Simulation summary

* scandium vanadium oxide (Sc2VO4) (P-1, No. 2): r2SCAN meta-GGA bulk modulus 172 GPa
* vanadium oxide (V2O5) (P21/m, No. 11): r2SCAN+U+rVV10 bulk modulus 54 GPa [measured: V2O5 (Pmmn): bulk modulus 50 GPa]
* yttrium silver fluoride (YAg6F12) (R-3, No. 148): r2SCAN meta-GGA bulk modulus 61 GPa
* gallium vanadium oxide (GaV3O9) (C2/c, No. 15): r2SCAN meta-GGA bulk modulus 44 GPa